- alpha-quartz SiO$_2$ (space group No. 154), nitrogen substituting for oxygen neighboring sulfur substituting for oxygen (N$_\text{O}$–S$_\text{O}$): HSE06 (remark: the host may rearrange around N_O–S_O(+3); N_O–S_O(+3) may not be converged; shallow levels aren't counted) highest thermodynamically stable charge state 3 e